Au4Ga2TiZn in No. 123 by r2SCAN -> mean atomic volume 16.4 Å³/atom
Ga2KSn2Sr in No. 194 by r2SCAN -> mean atomic volume 30.6 Å³/atom